PBEsol on rescaled r²SCAN geometries run on trigonal Pd2Al3 [P-3m1], cleavage fracture on (10-10) planes, Ni2Al3-type (D5₁₃), separation across a 1.22 Å interlayer gap, leaving Al outermost on one half and Pd plus Al outermost on the other (remark: not checked against measurements) finished: work of cleavage into two relaxed (1×1) surfaces = 3.23 J/m², unrelaxed work of separation (both surfaces combined) = 3.47 J/m², maximum traction under rigid separation (estimated at the r2SCAN peak-traction opening) = 20.4 GPa
HSE06 on r²SCAN geometries run on CdS [F-43m], cleavage on the (111) plane, cut between atomic planes 2.54 Å apart, with Cd outermost on one side and S on the other (remark: not checked against measurements; may depend on the slab's thickness) finished: work of cleavage into two relaxed (1×1) surfaces = 2.36 J/m²
r²SCAN+rVV10 on r²SCAN geometries run on hexagonal ruthenium metal (Ru) [P63/mmc], (0001) cleavage through a layer of substitutional Co on Ru sites, Co coverage of the plane 15.79 atoms nm⁻² or 1 per primitive 1×1 cell, no net cell charge, cleavage through a 2.13 Å interlayer gap (remark: not checked against measurements) finished: relaxed work of separation W_sep (both surfaces combined) = 5.49 J/m²
RPBE on rescaled r²SCAN geometries run on cubic metallic rhodium (Rh) [Fm-3m], cleavage fracture on (311) planes, cut across the 1.15 Å interlayer gap (remark: not checked against measurements; may be of another magnetic state) finished: work of cleavage into two relaxed (1×1) surfaces = 4.36 J/m², unrelaxed work of separation (both surfaces combined) = 4.54 J/m², maximum traction under rigid separation (estimated at the r2SCAN peak-traction opening) = 28.5 GPa
PBEsol on rescaled r²SCAN geometries run on TiSi [Pnma], cleavage on the (110) plane, FeB-type structure, axes b < c < a, cut between atomic planes 0.47 Å apart, with Ti outermost on both sides (remark: not checked against measurements) finished: work of cleavage into two relaxed (1×1) surfaces = 4.22 J/m², unrelaxed work of separation (both surfaces combined) = 4.64 J/m², maximum traction under rigid separation (estimated at the r2SCAN peak-traction opening) = 31.8 GPa
RPBE on rescaled r²SCAN geometries run on trigonal Ni2Al3 [P-3m1], cleavage fracture on (10-10) planes, Ni2Al3-type (D5₁₃), separation across a 1.16 Å interlayer gap, leaving Al outermost on one half and Ni plus Al outermost on the other (remark: not checked against measurements) finished: work of cleavage into two relaxed (1×1) surfaces = 3.27 J/m², unrelaxed work of separation (both surfaces combined) = 3.48 J/m², maximum traction under rigid separation (estimated at the r2SCAN peak-traction opening) = 21.8 GPa
HSE06 on r²SCAN geometries run on cubic strontia (SrO) [Fm-3m], cleavage fracture on (111) planes, cleaved between atomic layers 1.49 Å apart, one surface Sr-terminated and the other O-terminated (remark: not checked against measurements; may depend on the slab's thickness; may be of another magnetic state) finished: work of cleavage into two relaxed (1×1) surfaces = 6.61 J/m²
r²SCAN run on Zr [P63/mmc], cleavage on the (10-10) plane, cut between atomic planes 1.87 Å apart (remark: not checked against measurements; r2SCAN probably overstates the clean faces' magnetism) finished: work of cleavage into two relaxed (1×1) surfaces = 3.57 J/m², unrelaxed work of separation (both surfaces combined) = 3.62 J/m², maximum traction under rigid separation = 17.6 GPa, opening displacement at peak traction = 0.8 Å, unrelaxed cleavage energy per broken bond = 0.63 eV
r²SCAN run on cubic copper (Cu) [Fm-3m], (111) cleavage through a layer of substitutional Sn on Cu sites, 2.01 Sn atoms/nm² (1 per 9 primitive surface cells), charge-neutral supercell, cleaved between atomic layers 2.06 Å apart (remark: not checked against measurements) finished: relaxed work of separation W_sep (both surfaces combined) = 2.64 J/m²
PBEsol on rescaled r²SCAN geometries run on cubic iridium (Ir) [Fm-3m], cleavage fracture on (110) planes, stepped cut, 2.72 × 7.69 Å cell (remark: not checked against measurements; may be of another magnetic state) finished: relaxed work of separation W_sep for the lowest-energy structure found with r2SCAN (both surfaces combined) = 6.60 J/m²
RPBE on rescaled r²SCAN geometries run on orthorhombic Cu3Sn [Pmmn], cleavage fracture on (010) planes, D0a structure, b shortest and a longest axis, split between atomic layers 2.14 Å apart, each fracture surface with an outer layer of Cu and Sn (remark: not checked against measurements) finished: work of cleavage into two relaxed (1×1) surfaces = 1.481 J/m², unrelaxed work of separation (both surfaces combined) = 1.602 J/m², maximum traction under rigid separation (estimated at the r2SCAN peak-traction opening) = 13.2 GPa
RPBE on rescaled PBEsol geometries run on cubic iron (Fe) [Im-3m], (100) cleavage through a layer of substitutional Al on Fe sites, 3.22 Al atoms/nm² (1 per 4 primitive surface cells), charge-neutral supercell, cleaved between atomic layers 1.39 Å apart (remark: not checked against measurements) finished: relaxed work of separation W_sep (both surfaces combined) = 4.08 J/m²
PBEsol on rescaled r²SCAN geometries run on hexagonal titanium diboride (TiB2) [P6/mmm], cleavage fracture on (10-10) planes, AlB2-type lattice, fracture surfaces ending in B and Ti respectively, their top layers 0.87 Å apart in the bulk (remark: not checked against measurements) finished: work of cleavage into two relaxed (1×1) surfaces = 9.86 J/m², unrelaxed work of separation (both surfaces combined) = 10.78 J/m², maximum traction under rigid separation (estimated at the r2SCAN peak-traction opening) = 70.0 GPa
r²SCAN run on cubic NiGa [Pm-3m], cleavage fracture on (111) planes, stepped cut, 4.07 × 7.05 Å cell (remark: not checked against measurements) finished: relaxed work of separation W_sep for the lowest-energy structure found with r2SCAN (both surfaces combined) = 2.89 J/m²
PBEsol on rescaled r²SCAN geometries run on hexagonal rhenium (Re) [P63/mmc], cleavage fracture on (10-11) planes, cut between atomic planes 1.75 Å apart, reconstructed in a cell of 5.24 × 5.51 Å at 105° (remark: not checked against measurements; in r2SCAN the structure is unstable, or nearly so, even before it's strained) finished: relaxed work of separation W_sep for the lowest-energy structure found with r2SCAN (both surfaces combined) = 7.34 J/m²
r²SCAN run on HfB2 [P6/mmm], cleavage on the (10-10) plane, AlB2-type structure, cut between atomic planes 0.91 Å apart, with Hf outermost on one side and B on the other (remark: not checked against measurements; r2SCAN probably overstates the clean faces' magnetism) finished: work of cleavage into two relaxed (1×1) surfaces = 8.50 J/m², unrelaxed work of separation (both surfaces combined) = 9.60 J/m², maximum traction under rigid separation = 58.9 GPa, opening displacement at peak traction = 0.56 Å, unrelaxed cleavage energy per broken bond = 0.93 eV